Computed values

sodium aluminum fluoride (Na₃AlF₆) in Fm3̄m | GW (G0W0 from r2SCAN) | computed bandgap energy: 11.49 eV
NaAgMoF₆ in P3̄1c | r2SCAN+U | volume per atom: 14.8 Å3/atom
HgHfO3 in R-3c, compare: mixture | LDA against the same mixture | LDA decomposition energy (compound minus competing-phase mixture): 89 meV atom⁻¹
Cs₂AgCuO₄ in Amm2 | HSE | computed Eg (direct): 3.15 eV
KFeVO₄ in I4̄ | GGA-PBE | volume per atom: 18.4 Å3/atom
Ra₂CePaO₆ in C2/m | r²SCAN | formation energy from the elements: -3.52 eV per atom
Cs₂SnSiTe₄ in I4̄2m | HSE | computed bandgap energy: 1.25 eV
RbCuS in Cmcm, NSP calculation | r²SCAN | computed Eg (direct): 1.83 eV
RhTeI in P3m1 | r2SCAN+D4 | formation energy from the elements: -0.39 eV per atom
lithium metaarsenite (LiAsO₂) in C2/c | HSE | computed Eg (direct): 5.29 eV
double perovskite Sr₂LuRuO₆ | GGA-PBE | net spin moment: 0.00 Bohr magnetons per atom
AgScP₂Se₆ in P3̄1c | r²SCAN | volume per atom: 25.6 Å3/atom